Calculated properties

crystal	functional	energy above the quartz form [kJ/mol per T]
SiO2 molecular sieve with the ATO structure at 4 bar and 293 K	PBE-D3(BJ)	8.5